DFT results

crystal  symmetry  system  functional  result
Al4PN3  R3m  -  PET-OMat-S (machine-learned potential)  bulk modulus B 140 GPa
PtTe  P-6m2  on the lattice of ZrTe  PBEsol  resistivity–mean free path product in the basal plane 10.87 10⁻¹⁶ Ω m²; product of resistivity and electron mean free path along the c direction 7.941 10⁻¹⁶ Ω m²